Calculated properties

Y2CaO4 (Fd-3m) by DFT-r2SCAN -> E_f -3.64 eV per atom